Calculated properties

HSE06+D3 gives chalcopyrite lithium aluminum telluride a calculated energy band gap of 2.94 eV. r2SCAN+rVV10 gives BiAsS3 (P2_1/c, monoclinic) a density of 5.20 g/cm3, a decomposition energy (negative if stable) of 40 meV/atom and a cohesion energy of 3.24 eV per atom. DFT (r2SCAN) gives δ-Pd2Al3 (P-3m1) a K0 of 142 GPa. DFT (r2SCAN) predicts that Ag11Mo(PO4)4 (I-4) has an atomic volume of 13.7 Å³/atom.